Computed values

Task: estimate the HSE06 result for interstitial Mg in zinc-blende GaAs (F-43m).
Answer: (2+/+) CTL above the VBM 1.33 eV, (2+/+) CTL below the CBM 0.02 eV and (+/0) CTL below the CBM 0.00 eV